First-principles data

Formula  Space group  Functional  Calculated E$_{gap}$ [eV]
AsF$_4$Tl  P2$_1$/m, #11  HSE06  5.62
RbMoOCl5  Imm2  HSE06  1.35